DFT results

beta-Si3N4 [P63/m], O on the N site (O_N) (site 2 of 2), substitution level 1/16
functional: DFT-PBEsol
cell parameter a: 7.580 Å
unit-cell parameter c: 2.968 Å
mean dopant–neighbour distance over the 3 closest atoms: 1.802 Å
relative variation of the volume per atom: 0.647 %

HfO2 [Pca21], Cu substituting for Hf, 1 in 8
functional: DFT-PBEsol
cell parameter a: 5.211 Å
unit-cell edge length b: 4.971 Å
unit-cell parameter c: 5.038 Å
mean dopant–neighbour distance over the 7 closest atoms: 2.145 Å
relative variation of the volume per atom: -1.402 %

In2Ga2SSe3 [P3m1]
functional: PBE+D3(BJ)
cell parameter a: 3.847 Å
unit-cell parameter c: 16.28 Å

CdZnSSe [P3m1], Ga on the Zn site (Ga_Zn), substitution level 1/9
functional: DFT-PBE
cell parameter a: 4.115 Å
unit-cell parameter c: 6.826 Å
mean dopant–neighbour distance over the 4 closest atoms: 2.562 Å
relative variation of the volume per atom: 1.248 %